Formula  Space group  Case  Theory  Result
Sn5Ge10C  P3m1  -  SG4  N(E) within ~0.4 eV of EF 0.188 states/eV per atom
PtPdSb4  P4/mmm  -  PBEsol  N(E) within ~0.4 eV of EF 0.325 states/eV per atom
LaZnHfAs3  P21/m  -  MS-B86bl  N(E) within ~0.4 eV of EF 0.135 states/eV per atom
Fe2Al3Ga  Fd-3m  in the unit cell of Fe2Al3Si  HSE06  N(E) within ~0.4 eV of EF 0.320 states/eV per atom
CdGd3O  R-3m  -3% uniaxial strain along [0001], other dimensions held  r²SCAN  N(E) within ~0.4 eV of EF 0.628 states/eV per atom; maximum local spin moment 7.091 μ_B; energy relative to the unstrained structure 9.033 meV per atom; axial stress under uniaxial loading (tensile positive) -4.412 GPa
Ba8Cu3Au3Zn2  P1  -  optPBE-vdW  N(E) within ~0.4 eV of EF 0.776 states/eV per atom
Sn4SSe6Te  P3m1  [11-20] axis strained by +4.5%, remaining dimensions unchanged  HISS  N(E) within ~0.4 eV of EF 0.074 states/eV per atom
TiNbMoCu  Pmmm  -  PBEsol  N(E) within ~0.4 eV of EF 0.861 states/eV per atom
Sc3Hf2ZrRu3Ir3  Imm2  -0.75% biaxial strain in the (010) plane  BEEF-vdW  N(E) within ~0.4 eV of EF 0.339 states/eV per atom
MgLaYAl  P42/mmc  -  PBEsol  N(E) within ~0.4 eV of EF 0.796 states/eV per atom; total energy with respect to the F-43m-ordered phase 18.82 meV per atom
Ti2Co3Ge  P63/mmc  in the unit cell of Hf2Co3Ge  PBEsol  N(E) within ~0.4 eV of EF 1.317 states/eV per atom
MoReS4  P-3m1  -  r²SCAN+D3(BJ)  N(E) within ~0.4 eV of EF 0.524 states/eV per atom
TaTcIrAl  P42/mmc  -  HSE06  N(E) within ~0.4 eV of EF 0.072 states/eV per atom
TiVRh  P2/c  (001) plane strained biaxially by +3%  optPBE-vdW  N(E) within ~0.4 eV of EF 1.124 states/eV per atom
VWS3Se  P3m1  at p = 6 GPa  r²SCAN+D3(BJ)  N(E) within ~0.4 eV of EF 0.189 states/eV per atom; degree of spin polarisation around EF -49.86 %; maximum local spin moment 0.863 μ_B
Cr4Al11  P-1  ε_[100] = +2.4%, uniaxial  r²SCAN  N(E) within ~0.4 eV of EF 0.370 states/eV per atom; degree of spin polarisation around EF -47.92 %; maximum local spin moment 2.120 μ_B
Co5Pt6  Immm  -  r²SCAN  N(E) within ~0.4 eV of EF 0.838 states/eV per atom; degree of spin polarisation around EF -58.23 %; arithmetic mean of the Voigt and Reuss shear moduli 77.17 GPa; Young's modulus E in the Hill approximation 205.0 GPa; maximum local spin moment 2.212 μ_B; VRH Poisson's ratio 0.328
Sc6AsP2Sb3  C2/m  (010) plane strained biaxially by -1.5%  HSE12s+SOC  N(E) within ~0.4 eV of EF 0.147 states/eV per atom
Zr3TiTa6Si8  P1  -  PBEsol  N(E) within ~0.4 eV of EF 0.373 states/eV per atom
USbBi  P4/nmm  +3.6% biaxial strain in (001), no Poisson relaxation  HSE06  N(E) within ~0.4 eV of EF 0.396 states/eV per atom; maximum local spin moment 2.138 μ_B
Pd5Cu3  P63/mcm  -  r²SCAN+D3(BJ)-ATM  N(E) within ~0.4 eV of EF 1.029 states/eV per atom; energy difference ΔE with respect to the P4/mmm phase 125.2 meV per atom
HfZr3Se6Te2  P3m1  at p = 3 GPa  r²SCAN+D3(BJ)  N(E) within ~0.4 eV of EF 0.194 states/eV per atom
La2Cr3Si  P63/mmc  on the lattice of U2Cr3Si  rev-vdW-DF2  N(E) within ~0.4 eV of EF 1.170 states/eV per atom
Ta2Mo9  C2/m  [001]–[010] shear strain: +2.25%  PBEsol  N(E) within ~0.4 eV of EF 0.525 states/eV per atom; energy relative to the unstrained structure 2.680 meV per atom; shear stress σs 2.408 GPa